Computed values

A Ga atom (bonded to 5 O; 3.89 Å from the defect) at an O vacancy (charge +2; the missing O was bonded to 1 In, 1 Ga and 2 Zn; nearest metals Ga at 1.9 Å, In at 2.1 Å, Zn at 2.5 Å, Zn at 2.5 Å and In at 3.7 Å) in amorphous InGaZnO4 cooled from the melt at 3 K/ps was studied in HSE06 on r2SCAN geometries (remark: such values missed their lab check; a learned potential made the glass), where its gallium-71 quadrupolar coupling C_Q equals 22.2 MHz.